Simulation summary

Task: estimate the finite-field PBEsol result for those unreacted N-H bonds that were held in place (10 per cell) around the step N-H* + Hf(NMe2)4 → N-Hf(NMe2)3* + HNMe2 on saturated AlN(10-10) with one Al–NH2 bond per topmost Al and one N–H bond per topmost N (0.9 nm² cell) (remark: not checked against measurements; each bond is taken as a local mode).
Answer: pre-reaction IR intensity summed over their stretching modes, with the field perpendicular to the surface 140 km/mol

Q: What does finite-field PBEsol give for those unreacted O-H bonds that were held in place (3 per cell) around the step O-H* + Si(nPr)(OMe)3 → O-Si(OMe)3* + C3H8 on alpha-cristobalite SiO2 (101) surface carrying 4.9 × 10¹⁴ single silanols/cm² (1.6 nm² cell) (remark: not checked against measurements; each bond is taken as a local mode)?
A: The pre-reaction IR intensity summed over their stretching modes, with the field perpendicular to the surface is 14 km/mol.